formula  space group  theory  average distance between W and its 6 nearest neighbours [Å]  average distance between Mo and its 6 nearest neighbours [Å]
YMo2W2Cu3O12  C2/m  DFT (r2SCAN)  1.947  2.063